Calculated properties

Within vdW-DF2, EtOH adsorbed on bare WC(0001), ending in W (undissociated, 1.14 molecules/nm²) is found to have a shortest bond from adsorbate O to surface W of 2.35 Å.